Within HSE06, the (11-20) face of AuCaAs (P63mc) (6.6 Å thick) is found to have an electron affinity of 2.96 eV.
Palladium substituting for hafnium in rocksalt hafnium carbide (Fm-3m) (sublattice concentration 1/16) was studied in r2SCAN, where its lattice parameter a equals 4.630 Å, its average of the 6 shortest interatomic distances from the doping site equals 2.337 Å and its volume change per atom equals -0.688 %.